crystal & symmetry & system & theory & remark & result \\
\hline
MgSrSbCl & R$\bar{3}$m & - & hybrid DFT (HSE06) & - & complexity factor of the holes in HSE06 2.6; hole mass in HSE06, in the lightest direction 0.34 mₑ; least vertical distance from the holes' band to the next, near its edge, in HSE06 0.27 eV; assured complexity factor of the holes in HSE06 2.6; assured density-of-states mass of the holes in HSE06 0.95 mₑ \\
GaDyO$_{3}$ & Pnma & zinc substitutional on gallium ($\mathrm{Zn_{Ga}}$) & r2SCAN, against HSE06's band edges & 4f levels left out & defect's acceptor level, above the valence-band top 1.50 eV; defect's deepest level, from the nearer band edge 1.50 eV \\
AlNaGeO$_{4}$ & I$\bar{4}$ & - & hybrid DFT (HSE06) & - & volume 14.2 Å³/atom \\
Zr$_{3}$O$_{8}$S & P2$_{1}$/c & - & DFT (r2SCAN) & - & net magnetic moment 0.00 μB/atom \\
RuTa$_{3}$ & P4/mmm & - & DFT (r2SCAN) & - & shear modulus 103 GPa; Young's modulus 271 GPa \\
WCo6Ge & Fm-3m & - & DFT (r2SCAN) & - & formation energy 0.18 eV/atom \\
(111)-oriented AlGaTiGe surface & P4/nmm & - & DFT-LDA & - & surface energy 1.20 J/m2 \\
(111)-oriented cubic Sc$_{2}$O$_{3}$ surface & - & - & DFT (r2SCAN) & - & surface energy 1.14 J/m2 \\
Ti6N7 & R-3 & interstitial He & DFT (r2SCAN) & - & change of the cell's net moment with one He atom added 0.00 μB \\
Ta$_{2}$AlGd$_{2}$CsO$_{10}$ & P2$_{1}$/c & - & hybrid DFT (HSE06) & - & theoretical least direct gap 4.96 eV \\
(100)-oriented Sn$_{2}$CaCs$_{3}$Br$_{9}$ surface & Ima2 & differently terminated & r2SCAN+rVV10 & - & surface energy 0.20 J/m2 \\
AgWTa$_{2}$P$_{2}$S$_{2}$ & P$\bar{6}$m2 & - & DFT (PBEsol) & - & volume 16.6 Å³/atom \\
ZnCo$_{4}$Ta$_{3}$ & R$\bar{3}$m & - & DFT (r2SCAN) & - & bulk modulus 212 GPa \\
Cr$_{2}$B$_{9}$P$_{13}$ & R3m & - & hybrid DFT (HSE06) & - & formation energy -0.36 eV/atom \\
Be$_{3}$ZnTe$_{4}$ & P3m1 & - & DD-RSH-CAM with spin-orbit coupling & - & theoretical band gap 2.56 eV \\
Y$_{2}$CaBaF$_{10}$ & I4/mmm & - & r2SCAN+rVV10 & - & net magnetic moment 0.00 μB/atom \\